DFT results

The (110) surface of Cu2O3 in Fdd2 (11.2 Å film) was studied in mBEEF, where its ionization energy equals 7.5 eV. Within HSE06, a Si-on-N substitution (Si_N) (6-fold site) in ZnMg5N4 in Pmmn (1 out of 16) is found to have a calculated largest spacing between adjacent energy levels near the Fermi level of 0.996 eV, a calculated electronic gap between occupied and empty levels of 0.996 eV, a net spin magnetic moment per cell of 1 μB and a highest spin moment of any atom of 0.225 μB. Within vdW-DF3-opt1, the (110) surface of Pb4SnSeTe4 in I4mm (12.7 Å film) is found to have an electron affinity (EA) of 3.8 eV. A Pb-on-In substitution (Pb_In) (site 2 of 3) in SnIn3Cu4 in Pmm2 (1 out of 12) was studied in HSE06, where its near-Fermi-level density of states (DOS, window half-width ≈ 0.4 eV) equals 0.275 states/eV per atom. Within r2SCAN+D3(BJ)-ATM, a Sb-on-Bi substitution (Sb_Bi) in trirutile Bi2MgO6 (1 out of 8) is found to have a ΔE_sub of -2.4 eV. An O-on-N substitution (O_N) in SnSc3N2 in P63/mmc (1 out of 12) was studied in r2SCAN, where its a equals 3.259 Å, its c lattice constant equals 19.51 Å, its average bond length at the dopant site (6 nearest neighbors) equals 2.277 Å and its per-atom volume change ΔV/V_0 equals -0.211 %. Within r2SCAN, the (010) face of Mo3V2Ta3 in Immm (9.0 Å thin film) is found to have a near-Fermi-level density of states (DOS, window half-width ≈ 0.2 eV) of 0.878 states/eV per atom. The (11-20) face of Pt2CoO6 in P-31m (10.2 Å thin film) was studied in HSE06 (remark: doubtful), where its calculated band-gap energy equals 0.6 eV. PtIn4 in P4/nbm was studied in PBEsol (remark: doubtful), where its near-Fermi-level density of states (DOS, window half-width ≈ 0.2 eV) equals 0.381 states/eV per atom. Within HSE06, the (100) face of Na4RbI5 in C2/m (13.4 Å thin film) is found to have a specific surface energy of 0.2 J/m². The (11-20) face of BeNaP in P-6m2 (20.1 Å thin film) was studied in HSE06, where its ionization energy equals 4.3 eV. SnFeRuZr in P-43m was studied in AM05 (remark: doubtful: it includes the strain energy of another functional's geometry), where its E_f equals -0.4 eV per atom.